According to r²SCAN, Co₆ZrGe₆ (P6/mmm) (ε_biax = -0.8% in the (11-20) plane) has a DOS near E_F (about ±0.4 eV) of 0.547 states/eV per atom. According to PBEsol, Sn₂Ag₃Pd₃ (Pmm2) (ε_biax = -2.4% in the (100) plane) has a DOS near E_F (about ±0.2 eV) of 0.380 states/eV per atom and an average in-plane stress (tensile positive) of -5.437 GPa. According to AM05, NiCuSeTe (R3m) (at 8 GPa) has a DOS near E_F (about ±0.2 eV) of 0.584 states/eV per atom and a mean Fermi velocity ⟨v_F⟩ of 5.751 10⁵ m/s. According to PBEsol, ZrTaSi4 (F222) (+3% uniaxial strain along [001], other dimensions held) has a DOS near E_F (about ±0.2 eV) of 0.252 states/eV per atom, a strain energy of 16.09 meV/atom and a tension-positive uniaxial stress of 10.99 GPa. At the rigid-ion Morse (force field) level, Ti₂SrBaO₆ (P4mm) (+1.6% (001) biaxial strain, out-of-plane dimension fixed) (remark: doubtful) shows a strain energy of 6.858 meV/atom and an average in-plane stress (tensile positive) of 5.301 GPa. At the PBEsol level, Sn₂GeSi₃N₈ (Pm) (ε_biax = +3.6% in the (001) plane) shows a V/N of 13.0 Å³/atom. At the PBE level, Y2MnFeO6 (P4/mmm) (on the lattice of La2MnFeO6) shows a DOS near E_F (about ±0.2 eV) of 0.325 states/eV per atom, an electron spin polarization in an energy window around E_F of -45.70 % and a largest atomic spin magnetic moment of 3.291 μ_B. At the PBE+D3(BJ) level, GaIn₃Se₃S (P3m1) (ε_biax = +2.4% in the (0001) plane) (remark: without LO-TO splitting) shows a highest optical phonon frequency at Γ of 259 cm^-1. At the MACE-MPA-0 (machine-learned potential) level, Ga₂Al₂Pd₇ (P-6m2) shows an E_f of -0.62 eV/atom. According to PBEsol, Li4TiCO6 (C2) (-1% biaxial strain in the (001) plane) has a V/N of 9.8 Å³/atom. At the PBE+U level, NiK₃O₃ (C2/m) shows a unit-cell edge length a of 7.205 Å, a b lattice parameter of 11.09 Å, a c lattice constant of 6.489 Å and an interaxial angle β in the conventional cell of 101.6 °. According to PBEsol, Al₅GaSb₆ (Pmm2) (remark: doubtful) has a direction-averaged optical dielectric constant of 13.02 and a direction-averaged n(0) of 3.608.